{"formula": "wurtzite Al₀.₇₅Sc₀.₂₅N containing 8.33 at.% boron relative to total cations", "case": "+1% biaxially strained (0001) film, disorder represented by a single Al₃₂Sc₁₂B₄N₄₈ SQS, concerted polarization flip through the flat-layered hexagonal structure", "xc": "HSE06 on r²SCAN+rVV10 geometries", "remark": "not checked against measurements", "ferroelectric switching barrier [meV per formula unit]": 173.0}
{"formula": "wurtzite GaN with Gd on 41.7% of the cation sites", "case": "stress-free, one quasi-random Ga28Gd20N48 cell, lowest unconstrained path found for polarization reversal in 48 formula units", "xc": "PBEsol", "remark": "not checked against measurements", "ferroelectric switching barrier [meV per formula unit]": 43.2}
{"formula": "HfO₂ (polar orthorhombic, Pca2_1) co-doped with Y on 12.5% and Ce on 6.25% of cation sites, with charge-compensating vacancies on 3.12% of the O sublattice", "case": "σ = 0, Hf₂₆Y₄Ce₂O₆₂ SQS (one configuration), homogeneous P reversal through Pbcm, O anions traversing the metal planes", "xc": "HSE06 on r²SCAN+rVV10 geometries", "remark": "not checked against measurements; the polar phase is strongly distorted", "ferroelectric switching barrier [meV per formula unit]": 226.8}
{"formula": "Ca-doped polar orthorhombic HfO₂ (Pca2₁) with Ca on 3.12% of cation sites and charge-compensating vacancies on 1.56% of O sites", "case": "-3% biaxially strained (001) film, disorder represented by a single Hf₃₁CaO₆₃ SQS, concerted polarization flip via Pbcm as the oxygens pass between cations from one side of their plane to the other", "xc": "r2SCAN", "remark": "not checked against measurements", "ferroelectric switching barrier [meV per formula unit]": 137.1, "energy of the switched state relative to the initial state, with the dopant sites unchanged [meV per formula unit]": -0.1, "Ps along c (ΔP/2) [μC/cm²]": 65.8}
{"formula": "wurtzite ZnO containing 16.7 at.% strontium relative to total cations", "case": "zero external stress, single Zn₄₀Sr₈O₄₈ SQS cell, lowest-lying free (unconstrained) switching path found, 48-f.u. cell", "xc": "LDA", "remark": "not checked against measurements", "ferroelectric switching barrier [meV per formula unit]": 42.2}
{"formula": "polar orthorhombic (Pca21) HfO₂ with In on 12.5% of the cation sites and Nb on 12.5% of the cation sites", "case": "unstressed, a single quasi-random Hf₂₄In₄Nb₄O₆₄ supercell, uniform P reversal in which polar and spacer layers trade places", "xc": "r2SCAN", "remark": "not checked against measurements", "ferroelectric switching barrier [meV per formula unit]": 34.3, "energy of the switched state relative to the initial state, with the dopant sites unchanged [meV per formula unit]": 0.9, "Ps along c (ΔP/2) [μC/cm²]": 51.0}
{"formula": "Sr-doped polar orthorhombic HfO₂ (Pca2₁) with Sr on 3.12% of cation sites and charge-compensating vacancies on 1.56% of O sites", "case": "biaxially strained (+3%) (111) film, single Hf₃₁SrO₆₃ SQS, coherent polarization reversal by exchange of the polar and nonpolar spacer layers", "xc": "r2SCAN", "remark": "not checked against measurements", "ferroelectric switching barrier [meV per formula unit]": 28.9, "energy of the switched state relative to the initial state, with the dopant sites unchanged [meV per formula unit]": 7.7, "Ps along c (ΔP/2) [μC/cm²]": 37.6}
{"formula": "ZrO₂ (polar orthorhombic, Pca2_1) co-doped with Gd on 12.5% and Si on 6.25% of cation sites, with charge-compensating vacancies on 3.12% of the O sublattice", "case": "zero external stress, single Zr₂₆Gd₄Si₂O₆₂ SQS cell, lowest-lying free (unconstrained) switching path found, 32-f.u. cell", "xc": "PBEsol", "remark": "not checked against measurements; the polar phase is strongly distorted; may be too low", "ferroelectric switching barrier [meV per formula unit]": 68.3}
{"formula": "ZrO₂:Ge (Pca2₁, Ge on 6.25% of cation sites)", "case": "biaxially strained (-2%) (111) film, single Zr₃₀Ge₂O₆₄ SQS, coherent polarization reversal by exchange of the polar and nonpolar spacer layers", "xc": "r²SCAN+rVV10", "remark": "not checked against measurements; the path passes a structure below both polar states; probably an upper bound", "ferroelectric switching barrier [meV per formula unit]": 6.1}
{"formula": "wurtzite AlN with 25% Mg and 12.5% Ta on the cation sublattice", "case": "0% biaxially strained (0001) film, disorder represented by a single Al₃₀Mg₁₂Ta₆N₄₈ SQS, concerted polarization flip through the flat-layered hexagonal structure", "xc": "HSE06 on r²SCAN+rVV10 geometries", "remark": "not checked against measurements", "ferroelectric switching barrier [meV per formula unit]": 228.9}
{"formula": "HfO₂ (polar orthorhombic, Pca2_1) co-doped with Y on 6.25% and Si on 3.12% of cation sites, with charge-compensating vacancies on 1.56% of the O sublattice", "case": "unstressed, a single quasi-random Hf₂₉Y₂SiO₆₃ supercell, uniform P reversal in which polar and spacer layers trade places", "xc": "r²SCAN+rVV10", "remark": "not checked against measurements; includes an atom's hop to another site; another path to the same state is lower", "ferroelectric switching barrier [meV per formula unit]": 99.4}
{"formula": "wurtzite AlN with 12.5% Mg and 12.5% Si on the cation sublattice", "case": "0 GPa, one Al₃₆Mg₆Si₆N₄₈ quasirandom supercell, spatially uniform +P to −P switching through P6_3/mmc", "xc": "LDA", "remark": "not checked against measurements", "ferroelectric switching barrier [meV per formula unit]": 188.8, "energy of the switched state relative to the initial state, with the dopant sites unchanged [meV per formula unit]": -1.1, "Ps along c (ΔP/2) [μC/cm²]": 135.7}
{"formula": "wurtzite ZnO containing 66.7 at.% magnesium relative to total cations", "case": "0% biaxially strained (0001) film, disorder represented by a single Mg₃₂Zn₁₆O₄₈ SQS, concerted polarization flip through the flat-layered hexagonal structure", "xc": "LDA", "remark": "not checked against measurements", "ferroelectric switching barrier [meV per formula unit]": 135.3, "energy of the switched state relative to the initial state, with the dopant sites unchanged [meV per formula unit]": -0.3}
{"formula": "In-doped wurtzite AlN (25% of cations replaced), dopants in full columns along [0001]", "case": "zero stress, Al₃₆In₁₂N₄₈ supercell, lowest-energy unconstrained polarization switching path found for 48 formula units", "xc": "HSE06 on r²SCAN+rVV10 geometries", "remark": "not checked against measurements", "ferroelectric switching barrier [meV per formula unit]": 91.7}
{"formula": "HfO₂ (polar orthorhombic, No. 29) doped with Nb on 3.12% of cation sites and N on 1.56% of anion sites", "case": "zero external stress, single Hf₃₁NbO₆₃N SQS cell, lowest-lying free (unconstrained) switching path found, 32-f.u. cell", "xc": "HSE06 on r²SCAN+rVV10 geometries", "remark": "not checked against measurements", "ferroelectric switching barrier [meV per formula unit]": 70.5}
{"formula": "HfO₂:Si (Pca2₁, Si on 6.25% of cation sites)", "case": "0% biaxially strained (111) film, disorder represented by a single Hf₃₀Si₂O₆₄ SQS, concerted polarization flip via Pbcm as the oxygens pass between cations from one side of their plane to the other", "xc": "r²SCAN+rVV10", "remark": "not checked against measurements", "ferroelectric switching barrier [meV per formula unit]": 194.6, "energy of the switched state relative to the initial state, with the dopant sites unchanged [meV per formula unit]": 0.1, "Ps along c (ΔP/2) [μC/cm²]": 81.0, "spontaneous polarisation normal to the film surface, Ps,⊥ [μC/cm²]": 47.5}